1. hexagonal AgLa3GeS7 in P63, -1% biaxial strain in the (0001) plane: PBE computed minimum direct energy gap 1.964 eV; vs experiment: unstrained AgLa3GeS7 (hexagonal, P63): band gap 2.5 eV
2. tetragonal RuSrNO2 in P4/mmm: PBEsol (remark: doubtful: it includes the strain energy of another functional's geometry) formation enthalpy -1.27 eV atom⁻¹